Computed values

Formula & Space group & System & Theory & Remark & Electron effective mass [electron masses] & measured \\
\hline
K2NiF4-type distrontium stannate & I4/mmm, No. 139 & pressure: 3 GPa & mBJ & - & 0.45 & - \\
tetragonal germanium(IV) bromide & I$\bar{4}$2m, No. 121 & pressure: 1.5 GPa & r2SCAN+D3(BJ) & - & 1.01 & - \\
trigonal In$_{2}$GaSe$_{2}$S & P3m1, No. 156 & pressure: 1.5 GPa & HSE06+D3 & - & 0.14 & - \\
trigonal bismuth triselenide & P31c, No. 159 & +2% isotropic strain within the (10$\bar{1}$0) plane & r2SCAN+rVV10 & - & 0.27 & unstrained Bi2Se3 (trigonal, R-3m): electron mass 0.15 m_e (density-of-states) \\
triclinic C$_{10}$H$_{24}$Cu$_{2}$N$_{4}$O$_{8}$ & P$\bar{1}$, No. 2 & - & r2SCAN+D3(BJ) & not the ground state; doubtful: two programs disagree under rVV10 & 5.31 & - \\
tetragonal Sr$_{2}$GaO$_{3}$Br & P4/nmm, No. 129 & pressure: 9 GPa & r2SCAN & - & 0.59 & - \\
orthorhombic hafnium dioxide & Pca2$_{1}$, No. 29 & under uniaxial strain of -2.25% in the [001] direction, other dimensions fixed & PBEsol & - & 1.65 & - \\
monoclinic InSH & Pm, No. 6 & under uniaxial strain of +1% in the [001] direction & r2SCAN+D4 & - & 0.32 & - \\
NaAg2AlCl6 & R3 & - & r2SCAN & - & 0.37 & - \\
Cd6ZnS2Se5 & R3m & -1.2% biaxial strain in the (0001) plane & r2SCAN & - & 0.11 & - \\
rhombohedral La$_{2}$NiCdO$_{6}$ & R3, No. 146 & R3 site ordering, fraction of unlike pairs = 43% & PBEsol & - & 1.39 & - \\
Ga7P2As3Sb2 & Cm & - & r2SCAN & - & 0.06 & - \\
Rb2SiSb2 & Ibam & - & BEEF-vdW & - & 0.96 & - \\
Hf2FePdP2 & P-4m2 & - & PBEsol & - & 0.34 & - \\
MgPbP2 & I-42d & +2.4% uniaxial strain along [001] & r2SCAN & - & 0.09 & - \\
Li3NbO4 & P2/c & - & r2SCAN & - & 1.71 & - \\